Calculated properties

a free-standing (-101) slab of monoclinic (P21/c) ZrO2 with 8 cation layers (with 3 H2O taken up on each face per 35 Å² cell) was studied in PBEsol on r²SCAN+rVV10 geometries (remark: not checked against measurements), where its E_rel w.r.t. monoclinic P21/c bulk and H2O(g) at 0 K equals -100.6 meV per cation.